{"compound": "Pb2Cd2S3Te", "space_group": "No. 6", "method": "vdW-DF3-opt1", "V/N [Å³ per atom]": 29.4}
{"compound": "NbVRh2Pt2Zn2", "space_group": "C222", "method": "r2SCAN", "V/N [Å³ per atom]": 14.4}